Simulation summary

Within HSE06 hybrid DFT, oxygen-site carbon adjacent to aluminum-site yttrium (CO–YAl) in corundum (alumina) (charge -1, spin 1/2, about C1 symmetry, nucleus: O with 4 Al at 1.85 to 1.96 Å, 2.65 Å from the atom with the most spin) is found to have a ¹⁷O A$_{iso}$ of -23.8 MHz, an anisotropic ¹⁷O hyperfine coupling constant b (A∥ = a + 2b) of -4.28 MHz, an e²qQ/h for ¹⁷O of 2.11 MHz, an asymmetry parameter η of 0.48, a ∫(ρ↑ − ρ↓) dV over the atom's Voronoi cell of 0.029 electrons and a s-orbital spin population in the atom's PAW sphere of 0.003 electrons. Within r2SCAN meta-GGA, interstitial molybdenum (Mo$_\text{i}$) in wurtzite gallium nitride (space group P6$_{3}$mc, hexagonal) (in the lowest-energy configuration along its migration path) (remark: not checked against measurements) is found to have a relaxation volume at charge +3, Fermi level at the top of the valence band of 20.0 Å^3 and a relaxation volume for q = +3, E$_{F}$ at the CBM of 37.2 Å^3. An F atom (in a molecule with no bond to the surface; bonded to Cl) of intact adsorbed ClF3 on amorphous InGaZnO$_{4}$ with 6.9 OH groups/nm² (adsorbed at an areal density of 0.86/nm²) was studied in r2SCAN ΔSCF on r2SCAN+rVV10 geometries (remark: its lab check passed, but had no case like this; one small patch, and a learned potential made the glass; the surface is metastable, as it has a lower form; at best metastable, as a reacted form is lower; less sure, as electrons probably drifted into a level that the hole pulls down), where its F 1s core-level binding energy (CLBE, from the surface's pre-adsorption vacuum level, aligned to one measured peak) equals 689.89 eV. An O atom (bonded to 1 In and 2 Ga; 3.28 Å from the defect) at an O vacancy holding one H (charge +1; as H on metal; the missing O was bonded to 1 In and 3 Ga; nearest metals Ga at 1.9 Å, Ga at 1.9 Å, Ga at 2.2 Å, In at 2.3 Å and Ga at 3.4 Å) in amorphous In-Ga-O with In:Ga = 1:2 was studied in r2SCAN meta-GGA (remark: not checked against measurements; a learned potential made the glass; without the cell's charged background, about 0.2 eV higher per unit of positive charge; with the core hole its sign may differ), where its initial-state O 1s core-level binding energy shift relative to the O average in the defect-free film equals 0.92 eV and its initial-state oxygen 1s core-electron binding energy minus that of the same atom without the defect equals 0.07 eV. V on Si's site at the threading edge (a-type) dislocation in SiC (space group P63mc) (4H polytype, Burgers vector 1/3⟨11-20⟩, line along [0001], glide plane (1-100), lowest core structure found, one defect per 10.1 Å of line) was studied in r2SCAN meta-GGA (remark: not checked against measurements; an electronic state is unsure), where its core-site defect level (+1/0) above bulk E$_{v}$ equals 0.77 eV, its core-site defect level (0/-1) above bulk E$_{v}$ equals 1.23 eV, its Fermi level above the bulk VBM at which the defect in the bulk changes between charge states +1 and 0 equals 0.98 eV and its Fermi level above the bulk VBM at which the defect in the bulk changes between charge states 0 and -1 equals 1.75 eV. The ligand transfer F* + PCl3 → Cl* + PFCl2, which hands Cl to a top Li atom (originally bonded to 5 F) on (100)-oriented LiF surface (cell area 1.18 nm²) was studied in rev-vdW-DF2//r2SCAN+rVV10 (remark: not checked against measurements), where its ΔE$_{ads}$ before reaction (negative if bound) equals -0.33 eV and its reaction energy with the surface in its lowest-energy configuration found, separated reactants to separated products equals 0.12 eV. An O atom (bonded to 3 Ga; 3.05 Å from the defect) at an O vacancy with one H 2.9 Å away (charge -1; as H on metal; the missing O was bonded to 1 In and 2 Ga; the metals nearest to the vacant site are Ga at 1.4 Å, Ga at 1.6 Å, In at 2.2 Å, Ga at 2.8 Å and Ga at 3.5 Å) in amorphous indium gallium zinc oxide with an atomic ratio of In:Ga:Zn = 2:3:1 was studied in r2SCAN meta-GGA (remark: such values missed their lab check; a learned potential made the glass; metals trap two of the electrons, and in HSE06 such forms are almost never as stable as charge +1), where its NQCC C_Q for ¹⁷O equals 4.51 MHz and its electric field gradient asymmetry parameter equals 0.82. Within rev-vdW-DF2, an ordered monolayer of the phosphonic acid C18H39O3P (R-PO(OH)2 → RPO3* + H2, R = octadecyl) on bare Co(0001) (4.76 molecules per nm², 1 per cell) (remark: not checked against measurements) is found to have a ΔE$_{rxn}$ per molecule (vs uncoated surface + gas, negative if favourable) of -2.85 eV, a reaction energy per unit area relative to the uncoated surface and gas-phase molecules (negative = favorable) of -13.6 eV/nm² and a work function Φ of the uncoated substrate of 5.24 eV.